[r2SCAN] Pt2CuAu (space group C2/m, monoclinic): bulk modulus = 214 GPa
[r2SCAN] Zr2Ni3Pt3 (space group Pmmm, orthorhombic): bulk modulus = 213 GPa
[r2SCAN] PdTi4S8 (space group C2/m, monoclinic): bulk modulus = 64 GPa
[r2SCAN+rVV10] C16H8S3 (space group Pmn21, orthorhombic): bulk modulus = 14 GPa
[r2SCAN] TiTa5Mn4 (space group P4/mmm, tetragonal): bulk modulus = 225 GPa
[r2SCAN] ScZr4In5 (space group P4/mmm, tetragonal): bulk modulus = 94 GPa
[r2SCAN] Zr3Zn2Ga4 (space group C2/m, monoclinic): bulk modulus = 121 GPa
[r2SCAN] η-Fe2C: bulk modulus = 238 GPa